Relaxed structures from a DFT study of these cases:
- an O vacancy with added Cl near the interface of SiO2 on Si0.75Ge0.25(001) strained to Si
- an O vacancy near the interface of SiO2 on Si0.75Ge0.25(001) strained to Si

They can include metastable forms and reference structures, such as a clean host or a free molecule. Learned potentials proposed many of the starting structures, and made any amorphous part.

A periodic cell (ClGe20H6O68Si113, net moment 1 μB), relaxed in r2SCAN:
208
Lattice="10.8886 0 0 0 10.8886 0 0.5327 0.1803 30.2467" pbc="T T T"
O 8.327 2.712 0.245
O 2.813 8.203 0.155
Si 4.393 4.121 0.632
Si 1.657 7.107 0.597
Si 3.933 9.326 0.629
Si 1.274 1.284 0.708
Si 9.135 9.104 0.742
Si 7.247 1.57 0.757
Si 9.439 3.783 0.835
Si 7.445 7.382 0.754
Si 2.809 5.421 1.847
Si 5.577 8.209 1.94
Si 2.822 0.046 1.965
Si 5.676 2.772 2.043
Si 8.314 5.528 1.959
Si 0.09 8.206 1.961
Si 8.287 10.853 2.089
Si 0.045 2.615 2.176
Si 4.211 1.407 3.318
Si 1.497 4.077 3.317
Si 4.201 6.781 3.256
Si 1.465 9.558 3.335
Si 6.993 4.153 3.387
Si 9.693 6.808 3.366
Si 6.848 9.555 3.404
Si 9.61 1.28 3.513
Si 2.865 8.178 4.646
Si 2.873 2.763 4.704
Ge 5.531 5.449 4.736
Si 8.293 8.188 4.702
Si 8.306 2.76 4.77
Ge 0.131 5.415 4.753
Ge 0.121 10.823 4.834
Ge 5.502 10.915 4.782
Ge 1.517 1.397 6.143
Si 4.188 4.08 6.147
Ge 1.526 6.842 6.117
Ge 6.941 6.84 6.138
Si 4.149 9.504 6.134
Ge 6.925 1.414 6.167
Si 9.656 4.061 6.172
Si 9.607 9.476 6.18
Si 11.01 2.725 7.547
Si 5.543 2.759 7.544
Si 8.298 5.431 7.517
Si 2.859 5.452 7.519
Si 5.54 8.196 7.518
Si 10.998 8.156 7.527
Si 2.84 10.876 7.528
Si 8.289 10.886 7.529
Si 4.182 1.382 8.868
Si 9.633 1.364 8.902
Si 1.511 4.075 8.874
Si 6.944 4.083 8.896
Si 4.19 6.831 8.889
Si 9.645 6.792 8.878
Si 1.471 9.518 8.884
Si 6.918 9.537 8.88
Si 8.289 8.168 10.217
Si 8.294 2.731 10.28
Si 2.876 2.75 10.256
Ge 5.551 5.441 10.271
Ge 11 5.398 10.258
Si 2.847 8.2 10.265
Ge 5.532 10.909 10.259
Ge 10.985 10.862 10.293
Ge 1.521 1.393 11.663
Ge 6.893 1.406 11.708
Si 9.653 4.046 11.681
Si 4.217 4.065 11.688
Ge 1.505 6.792 11.658
Ge 6.941 6.841 11.672
Si 9.589 9.476 11.652
Si 4.172 9.566 11.666
Si 8.296 5.41 13.022
Si 10.936 8.1 13.001
Si 5.55 8.248 13.015
Si 8.218 10.819 13.012
Si 11.022 2.713 13.06
Si 2.907 5.435 13.052
Si 2.869 10.926 13.084
Si 5.535 2.776 13.162
Si 9.601 1.276 14.289
Si 1.453 9.457 14.257
Si 1.559 4.067 14.397
Si 9.589 6.76 14.415
Si 4.257 6.875 14.373
Si 6.987 4.129 14.489
Si 6.876 9.527 14.475
Si 4.185 1.405 14.557
Si 10.917 10.7 15.581
Si 8.358 2.647 15.739
Ge 11.014 5.39 15.741
Si 2.835 8.209 15.669
Ge 5.785 5.759 15.815
Si 8.284 8.159 15.794
Si 3 2.954 15.919
Ge 5.578 10.938 15.966
O 1.061 0.851 16.317
Si 1.135 7.192 16.825
Si 10.085 3.616 16.988
Si 4.427 4.381 17.025
Si 3.957 9.609 17.141
Si 9.473 9.651 17.083
Si 7.365 1.117 17.234
Si 0.808 1.987 17.442
O 2.32 2.59 17.419
Ge 6.949 7.149 17.516
O 8.421 10.817 17.563
O 5.448 3.494 17.922
H 3.012 10.511 17.857
H 9.711 4.029 18.351
Cl 3.243 5.417 18.362
O 1.035 7.293 18.461
O 9.898 8.979 18.528
Si 5.373 8.564 18.641
O 7.152 1.827 18.703
O 11.199 1.218 18.776
Si 6.519 3.263 19.098
O 7.642 4.431 19.201
O 9.585 6.422 19.295
Si 10.582 7.707 19.269
Si 8.007 6.008 19.416
O 5.97 9.88 19.454
O 4.847 7.566 19.837
Si 10.914 1.28 20.363
O 5.756 3.219 20.505
O 9.33 1.229 20.738
O 11.043 8.169 20.747
O 4.654 0.859 20.928
O 0.649 2.67 20.868
Si 5.644 10.473 20.933
O 7.665 6.351 20.976
O 0.695 10.829 21.006
O 3.223 3.017 21.231
Si 4.691 2.406 21.405
Si 4.583 7.746 21.426
O 1.579 5.041 21.605
O 7.026 10.969 21.582
O 3.049 7.335 21.732
Si 10.924 9.499 21.663
Si 1.75 3.418 21.773
O 4.918 9.294 21.789
Si 8.585 0.307 21.854
O 9.337 9.762 21.886
O 5.519 6.78 22.316
Si 7.002 6.157 22.443
Si 2.321 6.136 22.539
O 5.219 2.563 22.93
O 6.963 4.593 22.881
O 0.766 9.244 23.071
O 8.734 1.015 23.29
O 1.467 2.904 23.275
O 3.45 5.289 23.335
O 1.33 6.751 23.648
O 7.766 6.988 23.603
Si 6.178 3.521 23.819
H 1.914 3.309 24.026
Si 0.674 8.112 24.216
O 10.041 7.787 24.565
Si 8.066 1.232 24.736
O 7.166 2.578 24.679
O 5.293 4.36 24.884
Si 3.888 5.143 24.874
Si 8.597 7.242 24.965
O 7.172 10.813 25.136
O 2.705 4.234 25.523
O 1.409 8.642 25.533
O 4.023 6.587 25.572
O 9.284 1.46 25.774
O 8.719 5.829 25.765
O 7.941 8.381 25.92
O 5.425 8.841 25.937
Si 6.867 9.573 26.146
H 2.852 10.634 26.138
O 0.741 2.699 26.384
Si 4.539 7.677 26.658
Si 2.166 9.465 26.697
Si 2.014 3.585 26.833
Si 10.141 2.251 26.884
O 9.356 3.63 27.238
Si 8.965 5.207 27.24
O 3.263 8.423 27.322
O 3.11 2.644 27.551
O 5.285 4.175 27.649
O 6.906 10.205 27.643
O 1.614 4.8 27.81
O 5.411 6.854 27.757
O 1.094 9.975 27.8
O 10.174 6.056 27.939
O 5.356 1.469 27.971
O 10.345 1.204 28.111
O 7.6 5.372 28.079
Si 4.555 2.845 28.242
Si 6.016 5.464 28.335
Si 6.141 0.255 28.717
Si 0.575 5.551 28.789
Si 11.01 10.781 28.81
O 9.899 9.756 29.408
O 1.383 6.753 29.506
O 5.094 10.217 29.536
H 7.692 7.338 29.565
O 7.217 0.955 29.692
O 4.394 3.143 29.829
O 10.917 4.473 29.854
O 5.748 5.385 29.938
H 2.324 2.398 29.95
O 0.933 0.348 30.128

A periodic cell (ClGe20H6O68Si113, charge -1), relaxed in r2SCAN:
208
Lattice="10.8886 0 0 0 10.8886 0 0.5327 0.1803 30.2467" pbc="T T T"
O 2.815 8.214 0.14
O 8.327 2.722 0.237
Si 4.424 4.118 0.634
Si 1.662 7.113 0.587
Si 3.938 9.335 0.62
Si 1.296 1.301 0.708
Si 7.46 7.397 0.748
Si 9.157 9.119 0.738
Si 7.257 1.574 0.761
Si 9.443 3.792 0.825
Si 2.821 5.424 1.83
Si 5.584 8.22 1.93
Si 2.833 0.057 1.967
Si 8.323 5.54 1.956
Si 0.103 8.215 1.961
Si 5.692 2.778 2.057
Si 8.3 10.862 2.09
Si 0.044 2.621 2.168
Si 4.204 6.792 3.247
Si 4.216 1.419 3.326
Si 1.501 4.087 3.305
Si 1.471 9.572 3.337
Si 7.002 4.17 3.394
Si 9.699 6.821 3.368
Si 6.852 9.568 3.399
Si 9.612 1.296 3.516
Si 2.868 8.188 4.645
Si 2.871 2.779 4.704
Ge 5.529 5.466 4.737
Si 8.293 8.203 4.703
Ge 5.509 0.037 4.786
Si 8.309 2.774 4.778
Ge 0.138 5.426 4.751
Ge 0.122 10.838 4.836
Ge 1.513 1.416 6.146
Ge 1.528 6.855 6.121
Ge 6.937 6.86 6.141
Si 4.147 9.518 6.134
Ge 6.923 1.431 6.174
Si 4.18 4.102 6.151
Si 9.657 4.079 6.175
Si 9.602 9.496 6.184
Si 5.535 2.78 7.544
Si 8.293 5.448 7.516
Si 2.854 5.47 7.536
Si 5.533 8.214 7.524
Si 10.993 8.172 7.526
Si 2.836 10.893 7.526
Si 8.284 10.904 7.543
Si 11.005 2.744 7.555
Si 4.169 1.407 8.867
Si 9.625 1.39 8.915
Si 1.494 4.095 8.893
Si 6.933 4.106 8.897
Si 9.635 6.813 8.877
Si 4.188 6.855 8.906
Si 1.464 9.535 8.882
Si 6.9 9.559 8.892
Si 8.274 8.181 10.217
Si 2.864 2.766 10.268
Si 8.277 2.761 10.29
Ge 10.973 5.422 10.274
Ge 5.551 5.461 10.288
Si 2.834 8.227 10.276
Ge 5.508 10.94 10.266
Ge 10.983 10.88 10.293
Si 9.574 9.497 11.637
Ge 1.516 1.398 11.678
Ge 6.864 1.443 11.713
Si 4.202 4.089 11.698
Si 9.613 4.084 11.709
Ge 1.493 6.81 11.664
Ge 6.95 6.854 11.698
Si 4.146 9.608 11.684
Si 11.009 2.74 13.038
Si 10.913 8.126 12.99
Si 5.533 8.272 12.991
Si 8.199 10.844 12.988
Si 8.267 5.429 13.114
Si 2.89 5.456 13.063
Si 2.856 10.96 13.15
Si 5.514 2.811 13.185
Si 9.562 1.33 14.25
Si 1.405 9.468 14.277
Si 1.523 4.074 14.389
Si 4.223 6.944 14.354
Si 6.845 9.563 14.441
Si 9.606 6.808 14.459
Si 4.16 1.494 14.622
Si 6.892 4.173 14.581
Si 10.858 10.755 15.53
Si 8.326 2.668 15.735
Si 2.736 8.168 15.684
Ge 11.082 5.462 15.764
Si 8.228 8.194 15.767
Ge 5.6 5.776 15.912
Si 2.991 3.097 16.003
Ge 5.564 10.96 15.95
O 1.02 0.85 16.307
Si 10.078 3.652 16.931
Si 1.97 6.412 17.037
Si 9.442 9.683 17.026
Si 3.938 9.595 17.082
Si 7.35 1.121 17.229
Si 4.041 4.719 17.305
Si 0.767 2 17.416
O 2.283 2.569 17.439
Ge 6.939 7.148 17.485
O 8.415 10.825 17.636
H 3.032 10.505 17.839
O 5.367 3.745 17.856
H 9.674 4.008 18.303
O 10.12 8.878 18.287
O 1.204 7.06 18.379
O 7.008 1.898 18.628
Si 5.366 8.566 18.583
O 11.145 1.257 18.762
Si 6.383 3.352 19.022
O 9.633 6.381 19.142
Si 10.739 7.583 19.063
O 7.589 4.446 19.219
Cl 3.298 4.913 19.297
Si 8.052 6.006 19.354
O 5.974 9.85 19.439
O 4.779 7.559 19.747
Si 10.888 1.225 20.346
O 5.642 3.211 20.449
O 11.119 8.098 20.56
O 9.304 1.133 20.724
O 7.794 6.385 20.936
Si 5.648 10.399 20.93
O 0.691 10.753 20.917
O 4.689 0.802 20.95
O 0.613 2.578 20.956
Si 4.568 7.67 21.346
Si 4.7 2.349 21.425
O 3.177 2.827 21.485
Si 10.951 9.382 21.518
O 7.036 10.831 21.62
O 1.55 4.924 21.743
O 3.057 7.226 21.719
Si 8.604 0.166 21.826
O 4.892 9.213 21.753
O 9.361 9.623 21.772
Si 1.693 3.298 21.904
O 5.559 6.708 22.184
Si 7.062 6.153 22.363
Si 2.362 6.045 22.576
O 7.049 4.59 22.82
O 5.359 2.508 22.903
O 0.788 9.114 22.932
O 8.812 0.828 23.284
O 3.529 5.22 23.34
O 1.32 2.828 23.407
O 7.752 6.997 23.572
O 1.424 6.699 23.719
Si 6.296 3.5 23.762
H 1.823 3.201 24.136
Si 0.704 8.075 24.156
O 10.071 7.735 24.51
O 7.327 2.574 24.596
Si 8.152 1.186 24.701
O 5.403 4.305 24.857
Si 3.993 5.084 24.867
Si 8.613 7.234 24.917
O 7.197 10.832 25.171
O 4.138 6.541 25.544
O 1.396 8.72 25.452
O 2.812 4.202 25.561
O 9.376 1.423 25.735
O 8.719 5.825 25.732
O 7.986 8.387 25.884
O 5.462 8.837 25.95
Si 6.907 9.568 26.149
H 2.905 10.628 26.144
O 0.793 2.714 26.391
Si 4.575 7.653 26.635
Si 2.181 9.459 26.65
Si 10.188 2.244 26.854
Si 2.073 3.583 26.854
O 9.373 3.613 27.187
Si 8.984 5.193 27.198
O 3.254 8.371 27.245
O 3.137 2.622 27.593
O 5.303 4.172 27.645
O 6.946 10.178 27.66
O 1.663 4.802 27.824
O 5.429 6.852 27.77
O 1.117 9.96 27.77
O 10.205 6.035 27.888
O 5.405 1.463 27.951
O 10.383 1.207 28.093
O 7.627 5.362 28.056
Si 4.597 2.831 28.247
Si 6.045 5.458 28.329
Si 6.17 0.243 28.713
Si 0.591 5.55 28.773
Si 11.053 10.783 28.788
O 9.939 9.773 29.406
O 1.375 6.763 29.5
O 5.097 10.222 29.521
H 7.711 7.347 29.558
O 7.229 0.945 29.703
O 4.457 3.12 29.835
O 10.912 4.479 29.833
O 5.788 5.373 29.934
H 2.356 2.448 29.987
O 1.001 0.362 30.084

A periodic cell (ClGe20H6O68Si113, net moment 1 μB), relaxed in r2SCAN:
208
Lattice="10.8886 0 0 0 10.8886 0 0.5327 0.1803 30.2467" pbc="T T T"
O 8.323 2.714 0.24
O 2.811 8.204 0.151
Si 4.4 4.116 0.631
Si 1.656 7.106 0.593
Si 3.93 9.327 0.627
Si 1.28 1.284 0.705
Si 7.446 7.385 0.75
Si 9.139 9.108 0.739
Si 7.246 1.57 0.756
Si 9.439 3.783 0.827
Si 2.809 5.419 1.84
Si 5.575 8.21 1.935
Si 2.822 0.047 1.968
Si 5.677 2.772 2.047
Si 8.314 5.529 1.954
Si 0.09 8.207 1.959
Si 8.286 10.854 2.088
Si 0.04 2.611 2.17
Si 4.208 1.41 3.321
Si 1.493 4.077 3.31
Si 4.197 6.783 3.252
Si 1.462 9.561 3.335
Si 6.992 4.158 3.387
Si 9.69 6.811 3.365
Si 6.844 9.558 3.401
Si 9.605 1.284 3.513
Si 2.86 8.179 4.645
Si 2.866 2.767 4.703
Ge 0.128 5.416 4.749
Ge 5.525 5.453 4.735
Si 8.287 8.191 4.701
Ge 5.499 0.028 4.783
Si 8.3 2.763 4.772
Ge 0.115 10.826 4.833
Ge 1.509 1.402 6.142
Si 4.178 4.087 6.147
Ge 1.519 6.844 6.117
Ge 6.933 6.847 6.137
Si 4.142 9.508 6.133
Ge 6.918 1.419 6.169
Si 9.649 4.067 6.172
Si 9.599 9.482 6.18
Si 11.001 2.731 7.548
Si 5.533 2.766 7.543
Si 8.289 5.436 7.515
Si 2.85 5.456 7.524
Si 5.53 8.201 7.519
Si 10.989 8.161 7.525
Si 2.831 10.881 7.526
Si 8.281 10.89 7.533
Si 4.169 1.391 8.868
Si 9.622 1.373 8.905
Si 1.496 4.08 8.879
Si 6.932 4.092 8.896
Si 4.182 6.839 8.893
Si 9.633 6.8 8.876
Si 1.461 9.524 8.882
Si 6.903 9.544 8.884
Si 8.274 8.171 10.217
Si 8.279 2.742 10.282
Si 2.862 2.755 10.261
Ge 5.542 5.448 10.276
Ge 10.982 5.406 10.26
Si 2.836 8.209 10.266
Ge 5.515 10.92 10.261
Ge 10.978 10.87 10.292
Si 9.574 9.485 11.642
Ge 1.515 1.391 11.672
Ge 6.873 1.42 11.71
Si 4.202 4.074 11.693
Si 9.632 4.059 11.688
Ge 1.495 6.797 11.655
Ge 6.933 6.844 11.682
Si 4.157 9.578 11.671
Si 11.014 2.726 13.05
Si 10.921 8.11 12.987
Si 5.535 8.257 13.01
Si 8.204 10.829 13.001
Si 2.892 5.446 13.058
Si 8.274 5.411 13.052
Si 2.863 10.932 13.111
Si 5.514 2.788 13.172
Si 9.576 1.305 14.267
Si 1.424 9.459 14.26
Si 1.53 4.084 14.397
Si 9.575 6.788 14.414
Si 4.222 6.912 14.374
Si 6.94 4.145 14.523
Si 6.852 9.549 14.462
Si 4.168 1.433 14.588
Si 10.895 10.737 15.537
Si 8.323 2.643 15.743
Ge 10.995 5.418 15.74
Si 2.775 8.2 15.691
Si 8.244 8.168 15.769
Ge 5.716 5.789 15.85
Si 2.973 2.998 15.952
Ge 5.569 10.95 15.98
O 1.047 0.85 16.313
Si 10.062 3.621 16.955
Si 1.688 6.612 16.981
Si 9.471 9.652 17.019
Si 4.438 4.362 17.108
Si 3.949 9.599 17.134
Si 7.378 1.094 17.258
Si 0.769 1.99 17.428
O 2.273 2.609 17.432
Ge 6.952 7.152 17.516
O 8.43 10.782 17.585
O 5.592 3.427 17.79
H 3.024 10.504 17.873
H 9.704 4.019 18.326
O 1.134 7.151 18.427
O 10.056 8.906 18.356
Si 5.384 8.574 18.63
O 7.21 1.797 18.739
O 11.152 1.233 18.763
Cl 3.469 5.127 18.785
Si 6.558 3.242 19.07
O 7.66 4.426 19.212
O 9.62 6.403 19.224
Si 10.674 7.642 19.16
Si 8.043 6.004 19.394
O 5.993 9.878 19.451
O 4.835 7.582 19.818
Si 10.905 1.275 20.355
O 5.706 3.225 20.426
O 11.094 8.155 20.635
O 9.328 1.221 20.756
O 4.671 0.848 20.908
O 0.647 2.657 20.872
Si 5.658 10.462 20.931
O 7.725 6.368 20.956
O 0.697 10.814 20.963
O 3.213 2.972 21.272
Si 4.698 2.396 21.377
Si 4.594 7.738 21.412
O 1.593 5.022 21.614
Si 10.935 9.459 21.579
O 7.033 10.951 21.601
O 3.068 7.313 21.732
Si 8.601 0.256 21.845
Si 1.742 3.398 21.79
O 4.925 9.286 21.785
O 9.341 9.704 21.788
O 5.551 6.77 22.276
Si 7.04 6.163 22.414
Si 2.344 6.115 22.545
O 7.002 4.596 22.845
O 5.276 2.557 22.882
O 0.757 9.194 22.995
O 8.791 0.901 23.307
O 1.432 2.903 23.293
O 3.478 5.266 23.33
O 7.787 6.992 23.586
O 1.356 6.735 23.657
Si 6.226 3.513 23.778
H 1.895 3.294 24.041
Si 0.688 8.108 24.183
O 7.229 2.564 24.613
O 10.063 7.78 24.568
Si 8.098 1.202 24.725
O 5.334 4.33 24.857
Si 3.928 5.115 24.866
Si 8.613 7.241 24.954
O 7.169 10.817 25.153
O 2.744 4.214 25.526
O 1.435 8.695 25.469
O 4.068 6.561 25.559
O 9.304 1.446 25.772
O 8.724 5.827 25.754
O 7.951 8.38 25.907
O 5.431 8.834 25.943
Si 6.873 9.566 26.151
H 2.889 10.642 26.169
O 0.755 2.702 26.377
Si 4.547 7.661 26.65
Si 2.176 9.466 26.678
Si 2.031 3.581 26.832
Si 10.156 2.248 26.877
O 9.363 3.625 27.224
Si 8.971 5.202 27.228
O 3.25 8.393 27.292
O 3.114 2.635 27.563
O 5.287 4.171 27.643
O 6.914 10.19 27.652
O 1.624 4.801 27.802
O 5.412 6.85 27.764
O 1.088 9.958 27.775
O 10.181 6.051 27.926
O 5.369 1.465 27.961
O 10.364 1.207 28.108
O 7.605 5.367 28.067
Si 4.565 2.838 28.241
Si 6.022 5.458 28.331
Si 6.145 0.249 28.715
Si 0.58 5.547 28.781
Si 11.026 10.776 28.797
O 9.91 9.763 29.407
O 1.382 6.75 29.503
O 5.087 10.22 29.532
H 7.693 7.34 29.561
O 7.215 0.95 29.695
O 4.412 3.132 29.828
O 10.917 4.47 29.843
O 5.76 5.375 29.936
H 2.334 2.415 29.966
O 0.97 0.341 30.103

A periodic cell (ClGe20H6O68Si113, charge -1), relaxed in r2SCAN:
208
Lattice="10.8886 0 0 0 10.8886 0 0.5327 0.1803 30.2467" pbc="T T T"
O 2.832 8.197 0.128
O 8.348 2.705 0.237
Si 4.443 4.101 0.648
Si 1.676 7.099 0.577
Si 3.956 9.319 0.605
Si 1.304 1.298 0.716
Si 7.479 7.379 0.745
Si 9.173 9.102 0.733
Si 7.276 1.559 0.761
Si 9.461 3.78 0.821
Si 2.837 5.411 1.827
Si 5.602 8.205 1.921
Si 2.848 0.038 1.955
Si 8.343 5.525 1.955
Si 0.122 8.199 1.956
Si 5.714 2.759 2.063
Si 8.321 10.846 2.085
Si 0.066 2.621 2.175
Si 4.225 6.777 3.24
Si 4.234 1.398 3.319
Si 1.523 4.079 3.31
Si 1.492 9.554 3.332
Si 7.026 4.153 3.394
Si 9.721 6.805 3.365
Si 6.871 9.551 3.392
Si 9.635 1.28 3.51
Si 2.891 8.169 4.64
Si 2.894 2.761 4.699
Ge 5.551 5.449 4.731
Si 8.313 8.187 4.697
Si 8.332 2.755 4.774
Ge 0.16 5.413 4.752
Ge 0.144 10.821 4.831
Ge 5.528 10.906 4.78
Ge 1.537 1.398 6.141
Si 4.205 4.082 6.144
Ge 1.555 6.836 6.121
Ge 6.96 6.842 6.134
Si 4.171 9.497 6.128
Ge 6.946 1.411 6.166
Si 9.682 4.059 6.17
Si 9.623 9.479 6.179
Si 0.143 2.726 7.55
Si 5.559 2.758 7.536
Si 2.884 5.446 7.534
Si 8.317 5.429 7.507
Si 5.558 8.193 7.519
Si 11.017 8.152 7.518
Si 2.858 10.87 7.518
Si 8.304 10.887 7.538
Si 4.196 1.38 8.856
Si 9.651 1.372 8.907
Si 1.526 4.069 8.889
Si 6.96 4.086 8.885
Si 4.218 6.834 8.904
Si 9.664 6.789 8.868
Si 1.487 9.513 8.873
Si 6.924 9.537 8.889
Si 8.307 8.16 10.207
Si 2.888 2.727 10.261
Si 8.31 2.752 10.278
Ge 5.587 5.439 10.282
Ge 11.012 5.405 10.266
Si 2.855 8.203 10.268
Ge 5.526 10.912 10.263
Ge 11.002 10.853 10.283
Si 9.606 9.465 11.638
Ge 1.538 1.353 11.673
Ge 6.904 1.419 11.684
Si 4.226 4.062 11.673
Si 9.659 4.068 11.701
Ge 1.516 6.798 11.671
Ge 6.992 6.834 11.689
Si 4.155 9.579 11.683
Si 11.038 2.702 13.026
Si 2.916 5.423 13.044
Si 10.948 8.116 13.019
Si 5.553 8.237 12.97
Si 8.228 10.819 12.968
Si 5.551 2.782 13.138
Si 8.352 5.447 13.107
Si 2.838 10.892 13.164
Si 9.616 1.268 14.24
Si 4.26 6.893 14.333
Si 1.547 4.042 14.371
Si 1.427 9.39 14.385
Si 6.867 9.533 14.403
Si 4.18 1.45 14.541
Si 6.982 4.137 14.487
Si 9.672 6.812 14.527
Si 10.864 10.724 15.625
Si 8.386 2.654 15.665
Si 2.757 7.998 15.75
Ge 11.142 5.398 15.813
Ge 5.735 5.728 15.804
Si 8.254 8.243 15.797
Si 3.054 3.048 15.922
Ge 5.537 10.905 15.868
O 1.029 0.843 16.356
Si 10.093 3.606 16.957
Si 3.907 9.565 17.03
Si 7.212 1.224 17.088
Si 4.017 4.843 17.067
Si 9.323 9.812 17.129
Si 1.897 6.303 17.316
O 2.398 2.534 17.377
Ge 6.896 7.186 17.446
Si 0.856 2.02 17.456
H 2.981 10.493 17.735
O 8.281 10.988 17.652
O 1.018 7.509 18.12
O 6.595 2.143 18.295
H 9.588 3.961 18.294
O 4.853 4.213 18.367
O 9.836 9.057 18.496
Si 5.29 8.556 18.565
O 0.401 1.32 18.844
Si 6.161 3.531 19.02
Si 10.611 7.722 19.046
O 7.457 4.525 19.09
Cl 1.606 4.968 19.078
O 9.578 6.447 19.052
Si 8.004 6.058 19.299
O 5.91 9.818 19.444
O 4.682 7.513 19.702
Si 10.92 1.192 20.399
O 5.747 3.163 20.531
O 11.078 8.067 20.566
O 9.312 1.064 20.681
O 7.807 6.346 20.912
Si 5.613 10.361 20.944
O 0.699 10.698 20.94
O 4.682 0.786 21.012
O 0.591 2.492 21.154
O 3.21 2.913 21.305
Si 4.523 7.619 21.315
Si 4.704 2.347 21.442
Si 10.948 9.339 21.547
O 7.03 10.765 21.598
O 3.032 7.12 21.706
O 4.834 9.165 21.734
O 9.365 9.592 21.827
Si 8.598 11.017 21.807
Si 1.766 3.208 21.983
O 1.506 4.822 22
O 5.564 6.684 22.119
Si 7.061 6.13 22.337
Si 2.384 5.992 22.67
O 7.031 4.573 22.814
O 0.811 9.056 22.944
O 5.271 2.537 22.955
O 8.796 0.84 23.244
O 3.615 5.217 23.384
O 1.681 2.571 23.468
O 7.742 6.977 23.553
Si 6.284 3.497 23.775
O 1.522 6.705 23.835
H 2.134 3.033 24.18
Si 0.72 8.054 24.197
O 10.084 7.666 24.485
O 7.32 2.551 24.577
Si 8.16 1.175 24.676
O 5.459 4.309 24.915
Si 4.042 5.073 24.92
Si 8.612 7.206 24.896
O 7.218 10.814 25.152
O 1.337 8.748 25.505
O 2.856 4.174 25.582
O 4.16 6.528 25.597
O 9.394 1.422 25.699
O 8.703 5.803 25.724
O 8.005 8.374 25.86
O 5.482 8.829 25.968
Si 6.931 9.558 26.142
H 2.914 10.625 26.132
O 0.803 2.705 26.395
Si 4.592 7.657 26.669
Si 2.187 9.471 26.669
Si 10.193 2.232 26.837
Si 2.084 3.568 26.864
O 9.371 3.597 27.173
Si 8.982 5.176 27.19
O 3.262 8.378 27.252
O 3.138 2.606 27.62
O 6.976 10.182 27.647
O 5.289 4.177 27.666
O 1.671 4.8 27.814
O 5.442 6.862 27.813
O 1.165 9.987 27.816
O 10.207 6.017 27.877
O 5.421 1.46 27.953
O 10.37 1.189 28.074
O 7.629 5.344 28.056
Si 4.604 2.821 28.261
Si 6.051 5.454 28.347
Si 6.19 0.236 28.705
Si 0.595 5.54 28.764
Si 11.051 10.788 28.799
O 9.948 9.755 29.399
O 1.378 6.753 29.494
O 5.12 10.203 29.506
H 7.738 7.323 29.554
O 7.245 0.933 29.703
O 10.923 4.464 29.823
O 4.477 3.099 29.852
H 2.373 2.426 29.982
O 5.811 5.356 29.953
O 0.952 0.388 30.116
